Computed values

## Ba2TcO4 in I4/mmm, double counting: following, kelvin: 600
PBEsol+DMFT at 600 K, paramagnetic results
paramagnet's gap by DMFT: 1.0 eV
paramagnet's largest lasting local moment along one axis by DMFT: 2.6 μB
largest instantaneous local moment along one axis by DMFT: 2.81 μB